TiTaMnRu (Cmm2) by DFT (LDA) → electronic density of states near the Fermi level (within about 0.4 eV) 0.358 states/eV per atom
B1 scandium(III) nitride by AM05 → electronic density of states near the Fermi level (within about 0.4 eV) 0.043 states/eV per atom
Nb3CuAu2Zn6 (Cmmm) by DFT-HSE06 → electronic density of states near the Fermi level (within about 0.4 eV) 0.328 states/eV per atom, ΔE_mix vs. P4/mmm NbCuZn2 and P4/mmm NbAuZn2 -10.88 meV per atom
Zr5GeTa2C2 (I4/mmm) by DFT-r2SCAN → electronic density of states near the Fermi level (within about 0.4 eV) 0.739 states/eV per atom, highest phonon frequency at q = 0 for the cell used in the calculation 583.0 cm⁻¹
La2Sc4In3Ga3 (I4/mmm) by DFT-PBEsol → electronic density of states near the Fermi level (within about 0.4 eV) 0.682 states/eV per atom, shear modulus (VRH average) 29.69 GPa, Hill-averaged Young's modulus 77.86 GPa, highest phonon frequency at q = 0 for the cell used in the calculation 236.5 cm⁻¹, ΔE_mix vs. P4/mmm LaSc2In3 and P4/mmm LaSc2Ga3 28.82 meV per atom, Poisson's ratio ν_H in the Hill approximation 0.311
MoRu3 (Pm-3m) by DFT-HSE06 → electronic density of states near the Fermi level (within about 0.4 eV) 0.711 states/eV per atom, highest phonon frequency at q = 0 for the cell used in the calculation 229.6 cm⁻¹
Cu2AlGa3O8 (R-3m) by DFT-PBEsol → electronic density of states near the Fermi level (within about 0.4 eV) 0.481 states/eV per atom, spin polarisation near the Fermi level -69.02 %, shear modulus (VRH average) 50.52 GPa, Hill-averaged Young's modulus 139.0 GPa, highest phonon frequency at q = 0 for the cell used in the calculation 668.2 cm⁻¹, maximum site-projected spin moment 0.618 μ_B
Hf4GaPbAs6 (I-42m) by rev-vdW-DF2 → electronic density of states near the Fermi level (within about 0.4 eV) 0.421 states/eV per atom
Sc3AlN (Pm-3m) by HISS+SOC → electronic density of states near the Fermi level (within about 0.4 eV) 0.368 states/eV per atom
Sc3Hf2AlRh6 (Immm) by optB88-vdW → electronic density of states near the Fermi level (within about 0.4 eV) 0.594 states/eV per atom
TaNb5AsBi5 (Imm2) by DFT-HSE06 → electronic density of states near the Fermi level (within about 0.4 eV) 0.295 states/eV per atom
Mg2Sc4Pd3Zn3 (Imm2) by DFT-PBEsol → electronic density of states near the Fermi level (within about 0.4 eV) 0.586 states/eV per atom, ΔE_mix vs. Fm-3m Sc2PdZn and Fm-3m Mg2PdZn -24.39 meV per atom
MgLaY (I4mm), strained +1.12% in shear between [110] and [001] by OFR2 → electronic density of states near the Fermi level (within about 0.4 eV) 1.242 states/eV per atom
LuHf2Ir3Co3In3 (Imm2) by DFT-PBEsol (remark: not the ground state) → electronic density of states near the Fermi level (within about 0.4 eV) 0.458 states/eV per atom, spin polarisation near the Fermi level 29.06 %, highest phonon frequency at q = 0 for the cell used in the calculation 206.4 cm⁻¹, maximum site-projected spin moment 0.784 μ_B, ΔE_mix vs. F-43m LuIrCoIn and F-43m HfIrCoIn -11.13 meV per atom
Ti2MoPt (P4/mmm) by mBEEF → electronic density of states near the Fermi level (within about 0.4 eV) 0.668 states/eV per atom
Ca2RuGa3 (R-3m) by DFT-PBEsol → electronic density of states near the Fermi level (within about 0.4 eV) 0.600 states/eV per atom